First-principles data

GeSiS4 (space group I-4), substitutional B impurity at the Si site, 1 in every 5 substituted by PBE -> calculated largest gap near EF 2.120 eV, calculated HOMO-LUMO gap 0.000 eV
CdZnO2 (space group P3m1), (11-20) surface, 3.4 Å film by PBE -> surface energy per unit area 0.56 J m-2
PtFe (space group R-3m) by PBE -> near-Fermi-level density of states (DOS, window half-width ≈ 0.2 eV) 0.812 states/eV per atom, average vF 4.263 10⁵ m/s, degree of spin polarisation around EF -54.39 %, maximum local spin moment 2.933 Bohr magnetons [experiment: PtFe (CuAuI type, P4/mmm): ordered moment = 2.8 μB (for Fe, 300 K, atomically ordered)]
BiSb3Se2Te4 (space group Cm), (010) surface, 6.3 Å film by PBEsol -> surface energy per unit area 0.44 J m-2
In2Ga2AlP5 (space group Imm2), (0 1 0) slab, 4.0 Å thick film by TPSS -> calculated direct band gap 1.768 eV
lanthanum oxide (space group P6/mmm), substitutional F impurity at the O site, 1 in every 18 substituted by PBE -> lattice constant a 6.379 Å, unit cell dimension c 3.286 Å, ⟨d⟩ from the doped site to its 4 NNs 2.576 Å, relative change in volume per atom 0.258 %
TlSe (space group I4/mcm), (101) surface, 7.8 Å film by LDA -> CBM depth below vacuum 4.51 eV
Sc2Ge4InGaTe10 (space group P3m1) by LDA -> near-Fermi-level density of states (DOS, window half-width ≈ 0.4 eV) 0.359 states/eV per atom